Compound; Symmetry; Functional; Result
monoclinic Br4INaU; C2/m; r2SCAN+U shifted to the HSE06 gap; "refractive index in the long-wavelength limit 1.76; optical permittivity ε_opt 3.10; n(589 nm) 1.81; long-wavelength birefringence 0.058; 589 nm birefringence 0.076; Abbe no. 18"
orthorhombic AuCl5 (gold chloride); Cmcm; r2SCAN+rVV10 shifted to the HSE06 gap; "refractive index in the long-wavelength limit 2.22; optical permittivity ε_opt 4.95; n(589 nm) 2.45; long-wavelength birefringence 0.147; 589 nm birefringence 0.279; direct-transition absorption onset at α = 1 × 10⁴ cm⁻¹ 2.32 eV"
orthorhombic GaTa2V2Se8 (gallium tantalum vanadium selenide); Imm2; r2SCAN shifted to the HSE06 gap; "refractive index in the long-wavelength limit 3.28; optical permittivity ε_opt 10.8; n(589 nm) 3.42; long-wavelength birefringence 0.129; 589 nm birefringence 0.644; direct-transition absorption onset at α = 1 × 10⁴ cm⁻¹ 1.12 eV"
rhombohedral ILiMgSe; R3m; r2SCAN+rVV10 shifted to the HSE06 gap; "refractive index in the long-wavelength limit 1.97; optical permittivity ε_opt 3.87; n(589 nm) 2.03; long-wavelength birefringence 0.011; 589 nm birefringence 0.014; Abbe no. 21"